C6H3I3 [C2/c, No. 15] / r2SCAN+D3(BJ)+SOC / volume per atom 19 Å³/atom
Pt2TaSe3Te3 [Cm, No. 8] / r2SCAN+D3(BJ) / volume per atom 25 Å³/atom
Sr2Au2Bi [P4/mbm] / r2SCAN / volume per atom 29 Å³/atom
Pt2TiS2Se4 [P3m1, No. 156], at a pressure of 0.5 GPa / GFN1-xTB (tight binding) (remark: doubtful: it relaxed to a cell whose proportions differ from the given one's by over 8%) / volume per atom 18 Å³/atom